Formula, System, Method, Remark, Result
carbon-doped oxide (SiCOH) with one CH3 for every three Si (amorphous Si30C10O55H30 model), "one CH4 molecule, at one cell's bottleneck, centred 1.53 Å from the nearest atom of the undisturbed glass, closest contact H to H 2.12 Å, at the transition state", r2SCAN+rVV10, the glass is a bond-switching model; a lower path may be missing, net molecular charge (Bader) 0.01 e; length of the molecule's longest bond 1.090 Å; maximum atomic displacement of the glass 2.40 Å; strain energy stored in the glass 0.62 eV
"amorphous SiO2 of ordinary density, built by bond switching", "one H2 molecule, at one cell's lowest site, centred 3.09 Å from the nearest atom of the undisturbed glass, closest contact H to O 2.74 Å, at rest", r2SCAN+rVV10, the glass is a bond-switching model, net molecular charge (Bader) 0.01 e; separation of the bonded atoms in the molecule 0.746 Å; maximum atomic displacement of the glass 0.04 Å; strain energy stored in the glass 0.00 eV
phosphosilicate glass with one P to eight Si (modelled as Si32P4O74), "one Cl2 molecule, at one cell's bottleneck, in a ring of 8 Si, 1 P and 9 O atoms, centred 2.17 Å from the nearest atom of the undisturbed glass, closest contact Cl to O 2.72 Å, at the transition state", r2SCAN+rVV10, the glass is a bond-switching model, net molecular charge (Bader) 0.00 e; separation of the bonded atoms in the molecule 1.976 Å; maximum atomic displacement of the glass 1.14 Å; strain energy stored in the glass 0.95 eV
hydrogenated amorphous silicon carbonitride (SiCN:H) with 39% H (modelled as Si36N22C28H54), "one HF molecule, at one cell's lowest site, centred 1.89 Å from the nearest atom of the undisturbed glass, closest contact H to N 1.34 Å, at rest", r2SCAN+rVV10, "the glass is a bond-switching model; for the intact gas, which may also react with the glass", net molecular charge (Bader) -0.17 e; separation of the bonded atoms in the molecule 1.098 Å; maximum atomic displacement of the glass 0.32 Å; strain energy stored in the glass 0.19 eV
TiO2 with an amorphous structure, "one H2O molecule, at one cell's bottleneck, centred 1.88 Å from the nearest atom of the undisturbed glass, closest contact H to O 1.32 Å, at the transition state", r2SCAN+rVV10, "a learned potential made the glass; for the intact gas, which may also react with the glass; the gas reacts beyond the saddle; a lower path may be missing", net molecular charge (Bader) 0.05 e; length of the molecule's longest bond 1.042 Å; maximum atomic displacement of the glass 0.39 Å; strain energy stored in the glass 1.56 eV
hydrogenated amorphous silicon carbide (SiC:H) with 42% H (modelled as Si40C44H60), "one H2O molecule, at one cell's lowest site, centred 2.45 Å from the nearest atom of the undisturbed glass, closest contact H to H 1.74 Å, at rest", r2SCAN+rVV10, the glass is a bond-switching model, net molecular charge (Bader) -0.03 e; length of the molecule's longest bond 0.973 Å; maximum atomic displacement of the glass 0.17 Å; strain energy stored in the glass 0.07 eV
amorphous HfO2, "one H2 molecule, at one cell's lowest site, centred 2.14 Å from the nearest atom of the undisturbed glass, closest contact H to O 2.08 Å, at rest", r2SCAN+rVV10, "a learned potential made the glass; bonds of the glass change; for the intact gas, which may also react with the glass", net molecular charge (Bader) -0.03 e; separation of the bonded atoms in the molecule 0.750 Å; maximum atomic displacement of the glass 0.63 Å; strain energy stored in the glass 0.06 eV
a-Si:H with 10 at.% H (H12Si108 model), "one CH4 molecule, at one cell's lowest site, centred 2.51 Å from the nearest atom of the undisturbed glass, closest contact H to H 2.25 Å, at rest", r2SCAN+rVV10, a learned potential made the glass, net molecular charge (Bader) -0.03 e; length of the molecule's longest bond 1.093 Å; maximum atomic displacement of the glass 0.23 Å; strain energy stored in the glass 0.05 eV
"amorphous SiBCN (hydrogen content 8 at.%, cell composition Si28B24N54C8H10)", "one NH3 molecule, at one cell's lowest site, centred 2.24 Å from the nearest atom of the undisturbed glass, closest contact N to Si 2.05 Å, at rest", r2SCAN+rVV10, "the glass is a bond-switching model; for the intact gas, which may also react with the glass", net molecular charge (Bader) 0.04 e; length of the molecule's longest bond 1.028 Å; maximum atomic displacement of the glass 0.26 Å; strain energy stored in the glass 0.65 eV
amorphous sp²-bonded BN, "one N2 molecule, at one cell's lowest site, centred 2.74 Å from the nearest atom of the undisturbed glass, closest contact N to B 2.82 Å, at rest", r2SCAN+rVV10, "the glass is a bond-switching model; for the intact gas, which may also react with the glass", net molecular charge (Bader) -0.05 e; separation of the bonded atoms in the molecule 1.113 Å; maximum atomic displacement of the glass 0.20 Å; strain energy stored in the glass 0.07 eV
amorphous carbon-doped silicon oxide (SiCOH) with a methyl/Si molar ratio of unity (represented by Si22C22O33H66), "one N2 molecule, at one cell's bottleneck, centred 1.55 Å from the nearest atom of the undisturbed glass, closest contact N to H 2.46 Å, at the transition state", r2SCAN+rVV10, "the glass is a bond-switching model; what the saddle joins is unconfirmed; the top is approximate, as no saddle converged", net molecular charge (Bader) -0.02 e; separation of the bonded atoms in the molecule 1.112 Å; maximum atomic displacement of the glass 1.40 Å; strain energy stored in the glass 0.29 eV
"Si28B6P4O75 glass (a borophosphosilicate with Si, B and P in the atomic proportions 14:3:2)", "one triplet O2 molecule, at one cell's bottleneck, in a ring of 7 Si, 1 B, 3 P and 11 O atoms, centred 2.42 Å from the nearest atom of the undisturbed glass, closest contact O to O 2.57 Å, at the transition state", r2SCAN+rVV10, the glass is a bond-switching model; the search can miss sites where the gas takes an electron or reacts, net molecular charge (Bader) -0.03 e; fraction of the free-molecule spin retained on the molecule 0.98; separation of the bonded atoms in the molecule 1.224 Å; maximum atomic displacement of the glass 0.44 Å; strain energy stored in the glass 0.20 eV
organosilicate glass (SiCOH) with two methyl groups to three Si (modelled as Si27C18O45H54), "one CH4 molecule, at one cell's bottleneck, centred 1.98 Å from the nearest atom of the undisturbed glass, closest contact H to H 2.02 Å, at the transition state", r2SCAN+rVV10, "the glass is a bond-switching model; one of the path's saddles is unconfirmed, so the barrier may be too low", net molecular charge (Bader) 0.00 e; length of the molecule's longest bond 1.091 Å; maximum atomic displacement of the glass 0.99 Å; strain energy stored in the glass 0.15 eV
Si4O5N2 with an amorphous structure, "one NH3 molecule, at one cell's lowest site, centred 2.4 Å from the nearest atom of the undisturbed glass, closest contact N to Si 2.04 Å, at rest", r2SCAN+rVV10, a learned potential made the glass, net molecular charge (Bader) 0.05 e; length of the molecule's longest bond 1.024 Å; maximum atomic displacement of the glass 0.30 Å; strain energy stored in the glass 0.99 eV
hydrogenated amorphous silicon carbonitride (SiCN:H) with 21% H (modelled as Si46N32C26H28), "one NH3 molecule, at one cell's lowest site, centred 1.57 Å from the nearest atom of the undisturbed glass, closest contact H to H 1.62 Å, at rest", r2SCAN+rVV10, "the glass is a bond-switching model; bonds of the glass change; for the intact gas, which may also react with the glass", net molecular charge (Bader) -0.14 e; length of the molecule's longest bond 1.082 Å; maximum atomic displacement of the glass 0.91 Å; strain energy stored in the glass 1.30 eV
amorphous silicon oxycarbide with 9% C and no H (modelled as Si42C10O64), "one H2O molecule, at one cell's lowest site, centred 2.31 Å from the nearest atom of the undisturbed glass, closest contact H to O 1.82 Å, at rest", r2SCAN+rVV10, "the glass is a bond-switching model; for the intact gas, which may also react with the glass", net molecular charge (Bader) -0.01 e; length of the molecule's longest bond 0.984 Å; maximum atomic displacement of the glass 0.27 Å; strain energy stored in the glass 0.47 eV